We ran GAM on AgAlSeS [I2_12_12_1, orthorhombic] (remark: doubtful: the cell and its end members may not have kept one structure) and found that its energy of mixing from AgAlS2 and AgAlSe2 in the I-42d structure is 8.288 meV/atom.